DFT results

At the HSE06 level, a (001) slab of γ-lithium metaaluminate (film 9.4 angstroms in thickness) shows an electron affinity χ of 2.04 eV.
Measurements on CsI (Pm-3m) find an electron affinity of 0.1 eV. At the PBEsol level, a (001) slab of rock-salt cesium iodide (film 3.8 angstroms in thickness) shows an electron affinity χ of 1.44 eV.
At the PBE0@PBE level, a (001) slab of orthorhombic KNaTe [Pnma] (film 14.1 angstroms in thickness) shows an electron affinity χ of 1.28 eV.
According to r2SCAN+rVV10, an isolated sheet of monoclinic HgPSe₃ [C2/c] (layer count 2) has an electron affinity χ of 4.46 eV.